the gas-phase ion-pair formation e⁻ + W(NtBu)2(NMe2)2 → W(NtBu)(NMe2)2⁺ + NtBu⁻ + e⁻ by r²SCAN-D4//ωB97X-D3(BJ) (remark: not checked against measurements) → thermochemical threshold at 0 K 10.57 eV
hexagonal GaN, complex of a boron-on-gallium substitution and a vacancy on the gallium sublattice (B_Ga–V_Ga), charge -1, spin 1, about C1 symmetry, nucleus: Ga with 4 N at 1.92 to 1.95 Å, 3.98 Å from the atom with the most spin by r²SCAN on HSE06 geometries (remark: the isotropic part lacks core polarization; in a test radical the isotropic part was over 25% off the all-electron value) → A_iso(⁶⁹Ga) -48.9 MHz, b(⁶⁹Ga) (axial hf term, A∥ = a + 2b) 1.50 MHz
two-atom system of uncharged Cu and Ag in free space, lowest-lying state found, unrestricted orbitals by scalar-relativistic r²SCAN → mean-square total spin ⟨S²⟩ at a distance of 0.3 Å 1.00, mean-square total spin ⟨S²⟩ at a distance of 0.35 Å 2.01, mean-square total spin ⟨S²⟩ at a distance of 0.4 Å 2.02, mean-square total spin ⟨S²⟩ at a distance of 0.45 Å 2.12, mean-square total spin ⟨S²⟩ at a distance of 0.5 Å 0.00, mean-square total spin ⟨S²⟩ at a distance of 0.6 Å 0.00
MgPd5P (P4/mmm) by r²SCAN (remark: not checked against measurements) → EPC constant λ 0.175, transport e-ph coupling strength in the a direction, λtr,a 0.180, λtr along the c axis 0.174, ω_log 16.4 meV
perfect crystal of bcc Mo, 0 K tensile loading normal to (310), laterally clamped and unsheared, slip excluded by the minimal cell, tension-positive convention by RPBE → tensile stress at 18% strain 36.3 GPa, tensile stress at 21% strain 36.8 GPa, tensile stress at 24% strain 37.2 GPa, tensile stress at 27% strain 37.4 GPa, tensile stress at 27.75% strain 37.4 GPa, tensile stress at 28.5% strain 37.4 GPa
amorphous 10:1:1 indium-gallium-zinc oxide, O atom (bonded to 4 In; 3.13 Å from the defect) at an O vacancy holding one H (charge -1; as H on metal; the missing O was bonded to 4 In; nearest metals In at 2.2 Å, In at 2.2 Å, In at 2.2 Å, In at 2.3 Å and In at 3.6 Å) by r²SCAN (remark: not checked against measurements; a learned potential made the glass; it may ionize in a larger cell; metals trap two of the electrons, and in HSE06 such forms are almost never as stable as charge +1; without the cell's charged background, about 0.2 eV higher per unit of positive charge; with the core hole its sign may differ) → O 1s BE shift (initial state only) vs. mean O BE of the defect-free film 0.07 eV, change in the atom's initial-state O 1s binding energy on introducing the defect -0.12 eV
amorphous MoO3 with 4.1 OH per nm² (a model of molybdenum's native oxide), reaction Mo(cht)(CO)3 → Mo(cht)(CO)2* + CO (Mo(cht)(CO)3 = tricarbonyl(cycloheptatriene)molybdenum), 1.46 nm² cell, gas at 10 Pa by transition-state theory on HSE06-D3(BJ)//r²SCAN+rVV10 (remark: r2SCAN+rVV10 missed its lab check on sticking probabilities; an upper limit; from a constrained structure, not a true saddle; one patch of a glass that a learned potential made; with estimated vibrations) → log10 of the reaction probability per surface collision at 250 °C -3.2
first-order saddle point on the gas-phase ligand-exchange pathway from WCl5 + SiH2I2 to WCl4I + SiH2ClI, doublet reaction channel by ωB97X-D3(BJ) → imaginary-mode wavenumber (magnitude) 105 cm^-1, Hirshfeld fragment charge (first reactant) -0.02 e, excess of spin-up over spin-down electrons on the first reactant's atoms 0.96
the 180° domain wall on (010) in polar orthorhombic (Pca21) HfO2, with the tetragonal pattern kept and the polar layers shifted by half a cell, strained across the polar axis by 0% along a and +1.5% along b by HSE06 on r²SCAN+rVV10 geometries (remark: not checked against measurements) → domain wall energy per unit area 321.5 mJ/m², Eb for whole-wall migration by one step, oxygen staying within its cation tetrahedron 20.8 mJ/m²
an isolated pair of neutral Mo and In atoms, lowest electronic state found, relative to the separate atoms by scalar-relativistic MP2 (remark: not checked against measurements) → pair potential V(r) at r = 0.4 Å 5630.3 eV, pair potential V(r) at r = 0.45 Å 4016.3 eV, pair potential V(r) at r = 0.5 Å 2969.9 eV, pair potential V(r) at r = 0.6 Å 1708.2 eV, pair potential V(r) at r = 0.7 Å 999.3 eV, pair potential V(r) at r = 0.8 Å 586.4 eV
an O vacancy near the interface of amorphous Al2O3 on amorphous SiO2, 5.2 Å into the amorphous Al2O3 from interface 1, at a site bonded to 4 Al by HISS (remark: one site in one model; the glass itself may hold the carrier; not converged with the cell's size; the same calculation in HSE06 missed its lab check) → ε(0/-2) − E_VBM, a-Al2O3 5.86 eV
dissociation of adsorbed PH2 into adsorbed PH and H on Rh(111) by optB88-vdW//rev-vdW-DF2 (remark: not checked against measurements) → reaction energy relative to isolated adsorbed species, without coadsorbate interactions -0.60 eV